DFT results

At the BEEF-vdW (Quantum ESPRESSO) level, O2 on Nb(110) in the presence of 1/2 ML of O adatoms shows an activation energy for O2 dissociation of 0.00 eV, a dissociative adsorption energy of O2 of -7.97 eV and a work function of the surface without the incoming O2 of 5.16 eV.
At the PET-MAD (a learned potential) level, O2 on Ti(0001) in the presence of 1/4 ML of O adatoms shows an activation energy for O2 dissociation of 0.00 eV and a dissociative adsorption energy of O2 of -14.0 eV.
At the PET-MAD (a learned potential) level, O2 on a monolayer of Rh on Ir(111) at -3% strain, with oxygen at 3/8 ML, beside the pair shows an activation energy for O2 dissociation of 0.00 eV and a dissociative adsorption energy of O2 of -3.55 eV.
According to r2SCAN (VASP, free layers: 2, layers: 4), O2 on -2.2%-strained Os(0001) at an oxygen coverage of 3/4 ML has an activation energy for O2 dissociation of 0.84 eV, a dissociative adsorption energy of O2 of -2.18 eV and a work function of the surface without the incoming O2 of 6.09 eV.
At the PET-MAD (a learned potential) level, O2 on -4.5%-strained Tc(0001) at an oxygen coverage of 1/2 ML shows an activation energy for O2 dissociation of 0.00 eV and a dissociative adsorption energy of O2 of -7.92 eV.
According to HSE06 (our DFT code), O2 on Zr(0001) in the presence of 1/2 ML of O adatoms has an activation energy for O2 dissociation of 0.00 eV, a dissociative adsorption energy of O2 of -11.1 eV and a work function of the surface without the incoming O2 of 4.05 eV.
According to PET-MAD (a learned potential), O2 on +2%-strained Ru(0001) at an oxygen coverage of 3/4 ML has an activation energy for O2 dissociation of 0.00 eV and a dissociative adsorption energy of O2 of -4.87 eV.
According to r2SCAN (VASP, spin orbit: False), O2 on -4.9%-strained Re(0001) at an oxygen coverage of 1/2 ML has an activation energy for O2 dissociation of 0.27 eV, a dissociative adsorption energy of O2 of -6.08 eV and a work function of the surface without the incoming O2 of 5.83 eV.
At the the mean of r2SCAN and BEEF-vdW level, O2 on a monolayer of Pt on Ru(0001), bare shows an activation energy for O2 dissociation of 0.90 eV, a dissociative adsorption energy of O2 of -0.513 eV and a work function of the surface without the incoming O2 of 5.60 eV.
According to HSE06 (VASP), O2 on clean Rh(111) has an activation energy for O2 dissociation of 0.0076 eV, a dissociative adsorption energy of O2 of -3.11 eV and a work function of the surface without the incoming O2 of 4.89 eV.